DFT results

Q: What does DFT-PBE give for CaZnO2 [P3m1] (remark: doubtful: it includes the strain energy of another functional's geometry)?
A: The energy relative to the I41/amd structure is 46.71 meV/atom.

Task: estimate the SevenNet-0 (machine-learned potential) result for spinel copper thiochromite (starting from the Fd-3m phase).
Answer: energy relative to the I41/amd structure 0.000 meV/atom